Computed values

Formula  Space group  Case  Method  Remark  Result
Al5W  P6322  interstitial C  PBEsol + defect scattering theory  not checked against measurements; only the initial slope, as a whole at.% may add far less  direction-averaged residual resistivity per atomic percent in the dilute limit 63.1 μΩ cm per at.%
one Ir atom on free-standing pristine monolayer 1H-WSe2  -  -  rev-vdW-DF2 on r²SCAN+rVV10 geometries  not checked against measurements; a trap on the path costs more to leave  through-plane migration barrier across the sheet from the landing site 1.36 eV